Computed values

At the DFT-PBEsol level, YHf2N3 [P-3m1, trigonal] shows a surface energy for the energetically favored orientation and termination of 1.56 J m⁻² and a WF of the most easily formed facet in its most stable termination of 2.04 eV.